Ga3AlO6 (R3), -1.5% biaxial strain in the (0001) plane by PET-OMAD-S (machine-learned potential) → volume 9.2 Å³/atom
TaNbC2 (R-3m), in the HfTaC2 lattice by GGA-PBEsol → mean distance to the nearest neighbour 2.254 Å, mean distance from the Nb site to its 6 nearest neighbours 2.265 Å